Calculated properties

rev-vdW-DF2 predicts that Ca1 F1 Sb1 Te2 (P4/nmm) has a heat of formation of -1.55 eV per atom.

r2SCAN+D3(BJ) predicts that VSb3Te8 (R-3m) has a heat of formation of -0.15 eV per atom.

TPSS predicts that RuTi2NbN4 (R3m) (remark: doubtful: it includes the strain energy of another functional's geometry) has a heat of formation of -0.96 eV per atom.

r²SCAN gives Pb2HgSeTe2 (Imm2) a heat of formation of -0.36 eV per atom.

r²SCAN predicts that MgLa2Zn3 (P4/mmm) has a heat of formation of -0.23 eV per atom.

r²SCAN predicts that FeTeMoO6 (P21212) (remark: not the ground state; doubtful: it includes the strain energy of another functional's geometry) has a heat of formation of -1.59 eV per atom.

r²SCAN predicts that ZnSnBi2 (I-42d) has a heat of formation of 0.05 eV per atom.

WC predicts that Ag2 P2 S7 (C2/m) (remark: doubtful: it includes the strain energy of another functional's geometry) has a heat of formation of 0.09 eV per atom.

GGA-PBEsol predicts that Pb1 Sn3 (I-42d) has a heat of formation of 0.02 eV per atom.

r²SCAN predicts that Ag3 F6 K1 (Cmmm) has a heat of formation of -1.65 eV per atom.

PET-OMat-S (machine-learned potential) predicts that W5Co (Cmmm) has a heat of formation of 0.15 eV per atom.

HSE predicts that In1 Sb1 (C2/m) (remark: doubtful: it includes the strain energy of another functional's geometry) has a heat of formation of 0.11 eV per atom. In experiments on In1 Sb1 (zincblende, F-43m), the formation enthalpy is -30.5 kJ/mol (300 K).